According to r2SCAN+rVV10, AgAlS<sub>2</sub> (silver aluminum disulfide) (P3m1) has a proportion of sulfur p states at the valence band edge of 78 % and a fraction of silver d states at the valence band edge of 16 %.